DFT results

BaRhCuSb2 in P4/nmm
functional: r²SCAN
interband ε2 (3 eV): 9.3
interband ε2 (5 eV): 8.0

YIrIn2 in Cmcm
functional: r²SCAN
interband ε2 (0.5 eV): 42
interband ε2 (0.75 eV): 27
interband ε2 (1 eV): 27
interband ε2 (1.25 eV): 20
interband ε2 (1.5 eV): 19
interband ε2 (2 eV): 18